crystal & space group & system & theory & remark & result \\
\hline
ScInAl2N4 & P3m1 & neutral Li interstitial, 32-atom cell & TPSS & doubtful & net spin magnetization integrated over the cell 0.107 Bohr magnetons; maximum local spin moment 0.017 Bohr magnetons \\
TaMoSe2Te2 & #156 & neutral Mo-site vacancy (next to 3 Se and 3 Te), simulation box of 36 atoms & r²SCAN+rVV10 & doubtful & net spin magnetization integrated over the cell 4.931 Bohr magnetons; maximum local spin moment 0.488 Bohr magnetons \\
BeZn5S3Se3 & #8 & As on the S site (site 2 of 3), 1/9 substitution & SCAN+rVV10 & - & net spin magnetization integrated over the cell 1 Bohr magnetons; maximum local spin moment 0.226 Bohr magnetons \\
Se2F & #1 & Cl on the Se site (site 4 of 4), 6.25% Cl doping & DFT (LDA) & - & net spin magnetization integrated over the cell 0.999 Bohr magnetons; maximum local spin moment 0.527 Bohr magnetons \\
Be2Cd2Zn3S7 & Cm & neutral Be vacancy (site 1 of 2), 42-atom cell & DFT-PBEsol & doubtful: the moment doesn't fit the electron count, so bands are partly filled on this k-mesh & net spin magnetization integrated over the cell 0.651 Bohr magnetons; maximum local spin moment 0.102 Bohr magnetons \\
YInGeS4 & P21 & Cl substituting for S (site 1 of 4), 1 in 16 & LAK & - & net spin magnetization integrated over the cell 1 Bohr magnetons; maximum local spin moment 0.292 Bohr magnetons \\
Be4CdZn3Te8 & #156 & Bi on the Zn site (site 2 of 3), 16.7% Bi doping & r²SCAN+D3(BJ)-ATM & doubtful & net spin magnetization integrated over the cell 0.265 Bohr magnetons; maximum local spin moment 0.063 Bohr magnetons \\
CaO & - & As on the O site, 1/16 substitution & r²SCAN+D3(BJ)-ATM & - & net spin magnetization integrated over the cell 1 Bohr magnetons; maximum local spin moment 0.465 Bohr magnetons \\
TaMoN & #129 & Co on the Ta site, 1/8 substitution & HSEsol & - & net spin magnetization integrated over the cell 3.131 Bohr magnetons; maximum local spin moment 2.280 Bohr magnetons \\
V2OF4 & #2 & neutral O-site vacancy, simulation box of 28 atoms & PBEsol+U & - & net spin magnetization integrated over the cell 18 Bohr magnetons; maximum local spin moment 2.749 Bohr magnetons \\
TiIrCoGe & #119 & neutral Ti-on-Ge antisite defect, simulation box of 32 atoms & r²SCAN+rVV10 & doubtful: the moment doesn't fit the electron count, so bands are partly filled on this k-mesh & net spin magnetization integrated over the cell 1.269 Bohr magnetons; maximum local spin moment 0.442 Bohr magnetons \\
Ba2Sc2O5 & #123 & Sr on the Sc site, 1/8 substitution & DFT (r2SCAN) & - & net spin magnetization integrated over the cell 1.001 Bohr magnetons; maximum local spin moment 0.171 Bohr magnetons \\
CaSiN2 & #33 & Ge on the N site (site 2 of 2), 1/16 substitution & BLYP & - & net spin magnetization integrated over the cell 1 Bohr magnetons; maximum local spin moment 0.295 Bohr magnetons \\
CsCl-type CoSi & #221 & Nb on the Co site, 6.25% Nb doping & hybrid DFT (HSE06) & doubtful & net spin magnetization integrated over the cell 12.62 Bohr magnetons; maximum local spin moment 1.134 Bohr magnetons \\
Ag6TaNbTe8 & #115 & Ni on the Ag site (site 1 of 3), 1/12 substitution & DFT (r2SCAN) & - & net spin magnetization integrated over the cell 1 Bohr magnetons; maximum local spin moment 0.592 Bohr magnetons \\
rock-salt PbTe & Fm-3m & W substituting for Pb, 1 in 16 & PBEsol+U & doubtful: the moment doesn't fit the electron count, so bands are partly filled on this k-mesh & net spin magnetization integrated over the cell 3.411 Bohr magnetons; maximum local spin moment 2.390 Bohr magnetons \\
Ba2Zn4In3Sn & #21 & Co on the Zn site (site 2 of 3), 1/12 substitution & hybrid DFT (HSE06) & doubtful & net spin magnetization integrated over the cell 2.003 Bohr magnetons \\
Mg2PN3 & #36 & Sb on the Mg site, 12.5% Sb doping & r²SCAN+D3(BJ)-ATM & - & net spin magnetization integrated over the cell 1 Bohr magnetons; maximum local spin moment 0.170 Bohr magnetons \\
rutile TiO2 & - & Br on the O site, 12.5% Br doping & SCAN & - & net spin magnetization integrated over the cell 0.991 Bohr magnetons; maximum local spin moment 0.389 Bohr magnetons \\
antifluorite K2Po & - & neutral K-site vacancy, simulation box of 24 atoms & DFT (LDA) & - & net spin magnetization integrated over the cell 0.996 Bohr magnetons; maximum local spin moment 0.200 Bohr magnetons \\
GaAl3As4 & I-42m & Cd substituting for Al (site 1 of 2), 1 in 12 & BEEF-vdW & doubtful & net spin magnetization integrated over the cell 0.252 Bohr magnetons; maximum local spin moment 0.025 Bohr magnetons \\
Li5HF4 & #166 & neutral Li-site vacancy (site 2 of 3), simulation box of 40 atoms & AM05 & - & net spin magnetization integrated over the cell 1.003 Bohr magnetons; maximum local spin moment 0.121 Bohr magnetons \\
RbKZnGe & #38 & Sr on the K site, 1/8 substitution & r²SCAN+rVV10 & doubtful & net spin magnetization integrated over the cell 0.038 Bohr magnetons; maximum local spin moment 0.002 Bohr magnetons \\
Cd5ZnS2Se4 & #157 & neutral S-on-Cd antisite defect (next to 1 S and 3 Se), simulation box of 36 atoms & DFT (r2SCAN) & - & net spin magnetization integrated over the cell 1.999 Bohr magnetons; maximum local spin moment 0.603 Bohr magnetons \\